DFT results

Compound & Symmetry & Case & Functional & Remark & Average displacement of first-nearest-neighbor atoms away from the defect site [Å] & Maximum atomic displacement in the host lattice [Å] \\
\hline
SnPt2S2Se4 & P3m1 & neutral Se vacancy (site 2 of 4), 36-atom cell & r2SCAN+D3(BJ) & - & 0.048 & 0.072 \\
Ta2NbV2N5 & P3m1 & neutral N vacancy (site 4 of 5), 40-atom cell & r2SCAN & doubtful & 0.029 & 0.061 \\
AuCu2Zn & P4/mmm & neutral Cu vacancy, 32-atom cell & r2SCAN & - & -0.021 & 0.056 \\
CrRh2Sn & I4/mmm & neutral Sn vacancy, 32-atom cell & r2SCAN & - & -0.079 & 0.112 \\
indium aluminum arsenide In₂Al₃As₅ & #8 & Al_As× center (site 3 of 5), 30-atom supercell & r2SCAN & - & 0.073 & 0.157 \\
titanium vanadium oxide TiVO₄ & #26 & Vac_O× center (next to 2 Ti and 1 V), 24-atom supercell & r2SCAN & - & 0.043 & 0.750 \\
MnPd9Ga2 & P4/mmm & neutral Mn-on-Pd antisite (site 2 of 4), 48-atom cell & r2SCAN & not the ground state & -0.013 & 0.120 \\
Mo₂SSe₂Te & #156 & V_Te× center, 24-atom supercell & r2SCAN+rVV10 & - & -0.076 & 0.099 \\
Y₆GaAs₂Se₃ & #12 & V_Y× center (next to 2 As, 1 Ga and 3 Se), 36-atom supercell & r2SCAN & - & 0.015 & 0.088 \\
Sc8P3S4 & C2/m & neutral S vacancy (site 2 of 3), 30-atom cell & r2SCAN & - & 0.025 & 0.069 \\
Ga₃AlN₂P₂ & #1 & V_P× center (site 4 of 4), 32-atom supercell & r2SCAN & - & -0.190 & 0.300 \\
strontium calcium yttrium selenide SrCa₂YSe₄ & #10 & V_Ca× center (site 2 of 2), 32-atom supercell & r2SCAN & - & 0.023 & 0.087 \\